RPBE on rescaled r2SCAN geometries gives a free-standing 2.32 nm thick (110) film of Ir [#225] (at 300 K, for charge transport in the [001] direction in a slab of 17 atomic planes) (remark: not checked against measurements) a ballistic conductance per width of 38.7 G₀/nm, a ballistic conductance per cross-sectional area of 1.28 ×10¹⁵ S/m², a ratio to the bulk's ballistic conductance per area of 0.639 and a ratio to the bulk's conductivity (at the same constant relaxation time) of 0.377.
DFT (r2SCAN) predicts that a free-standing 0.67 nm thick (110) film of Mo [Im-3m] (3 atomic layers, with 7.1 N atoms/nm² adsorbed in an ordered layer on the top face, 300 K, current along [1-1-1]) (remark: not checked against measurements) has a ballistic conductance per width of 8.21 G₀/nm, a ballistic conductance per cross-sectional area of 0.951 ×10¹⁵ S/m², a ratio to the bulk's ballistic conductance per area of 0.790, a ratio to the bulk's conductivity (at the same constant relaxation time) of 0.523 and a ratio to the clean film's ballistic conductance (along the same crystal direction) of 0.611.